compound & system & method & remark & log₁₀ of the net reaction rate per surface site (s⁻¹) at 150 °C, side reactions ignored & log₁₀ of the net reaction rate per surface site (s⁻¹) at 250 °C, side reactions ignored & log₁₀ of the net reaction rate per surface site (s⁻¹) at 350 °C, side reactions ignored \\
\hline
a-SiO2 slab with 4.1 surface OH per nm² & reaction O-[C3H9Si]* + SiH(NMe2)3 → O-SiH(NMe2)2* + [C3H9Si]NMe2 (SiH(NMe2)3 = tris(dimethylamino)silane) at a full inhibitor layer of (dimethylamino)trimethylsilane (bound by SiMe3(NMe2) + H* → SiC3H9* + C2H7N; 2.8 per nm²), at a gas pressure of 10 Pa, in a 1.45 nm² simulation cell & transition-state theory on r2SCAN+rVV10 & not checked against measurements; one patch of a glass that a learned potential made; the slab has a lower form; with estimated vibrations & -30.2 & -25.1 & -21.6 \\
bare W(110) & reaction [C5H4N]* + Ru(tmm)(CO)3 → [C5H4N]Ru(tmm)(CO)2* + CO (Ru(tmm)(CO)3 = tricarbonyl(trimethylenemethane)ruthenium) at a full inhibitor layer of pyridine (bound by pyridine → C5H4N* + ½ H2; 4.7 per nm²), less one molecule per cell,, 1.48 nm² cell, gas at 10 Pa & transition-state theory on r2SCAN+rVV10 & not checked against measurements; a structure isn't fully relaxed; an upper limit; from a constrained structure, not a true saddle; the final products' energy is unknown; the true top may be higher; with estimated vibrations & -6.4 & -5.8 & -5.3 \\
amorphous Si3N4 with 4.3 NH2 and 4.3 NH per nm² & reaction N-H* + HfCp(NMe2)3 → N-Hf(C5H5)(NMe2)2* + HNMe2 (HfCp(NMe2)3 = (cyclopentadienyl)tris(dimethylamido)hafnium) at a full inhibitor layer of CF3COOH (bound by CF3COOH + NH2* → C2O2F3* + NH3; 3.4 per nm²), less one molecule per cell,, 1.16 nm² cell, gas at 10 Pa & transition-state theory on HSE06-D3(BJ)//r2SCAN+rVV10 & not checked against measurements; an unconfirmed saddle; its edge-sharing tetrahedra may be unusually reactive; one patch of a glass that a learned potential made; the slab has a lower form; with estimated vibrations & -16.7 & -14.7 & -13.4 \\
bare Ru(0001) slab & reaction Ru(C6H6)(chd) → Ru(chd)* + C6H6* (Ru(C6H6)(chd) = (benzene)(1,3-cyclohexadiene)ruthenium) at a full inhibitor layer of acetylacetone (enol) (bound by Hacac → C5H7O2* + ½ H2; 2.5 per nm²), at a gas pressure of 10 Pa, in a 1.57 nm² simulation cell & transition-state theory on optB88-vdW//r2SCAN+rVV10 & not checked against measurements; an upper limit; from a constrained structure, not a true saddle; the final products' energy is unknown; the inhibitors move aside, over an unknown barrier; the true top may be higher; with estimated vibrations & -18.7 & -15.5 & -13.3 \\